Computed values

Q: What does r2SCAN+U give for K3UF7 (No. 88)?
A: The formation energy per atom is -3.52 eV/atom.